First-principles data

Within HSE06 on r2SCAN geometries, a Zn atom (bonded to 4 O; 2.66 Å from the defect) at interstitial H (charge -1; as H on metal; nearest metals Zn at 1.6 Å, In at 2.5 Å, Zn at 2.7 Å, Zn at 3.0 Å and In at 3.1 Å) in low-density amorphous structure of InGaZnO4 at 4.75 grams per cubic centimetre (remark: such values missed their lab check; a learned potential made the glass; usually not the lowest form at this charge; includes a lasting rearrangement of the glass) is found to have a quadrupole coupling C_Q of ⁶⁷Zn of -20.1 MHz.